Computed values

[DD-RSH-CAM] BaPb2Te3 (space group P-3m1): theoretical Eg (direct) = 1.709 eV
[TM] HgS2Sn (space group P-3m1): volume per atom = 24.9 Å3/atom